DFT results

formula & space group & theory & remark & result \\
\hline
monoclinic PbCdSr2S4 & P2/m & mBEEF & doubtful & hole effective mass mh* harmonically averaged over directions 0.625 mₑ \\
trigonal AlGeTe3 & P-31m & r2SCAN+rVV10+SOC & - & hole effective mass mh* harmonically averaged over directions 0.230 mₑ \\
monoclinic Sn5SrTe6 & C2/m & mTASK & - & hole effective mass mh* harmonically averaged over directions 0.075 mₑ \\
orthorhombic Zn5S3Te2 & Imm2 & BEEF-vdW & - & hole effective mass mh* harmonically averaged over directions 0.407 mₑ \\
cubic CdInF3 & Pm-3m & DFT-PBEsol & - & hole effective mass mh* harmonically averaged over directions 1.894 mₑ; G_VRH 18.38 GPa; E_Hill 50.61 GPa; elastic stiffness constant C11 121.9 GPa; elastic stiffness constant C12 41.68 GPa \\
tetragonal Rb2Cs2OBr2 & I4/mmm & DFT-r2SCAN & doubtful & hole effective mass mh* harmonically averaged over directions 1.388 mₑ \\
rhombohedral Ga4BP5 & R3m & DFT-PBEsol & - & hole effective mass mh* harmonically averaged over directions 0.224 mₑ \\
rhombohedral KHBr2 & R-3m & DFT-r2SCAN & - & hole effective mass mh* harmonically averaged over directions 1.522 mₑ \\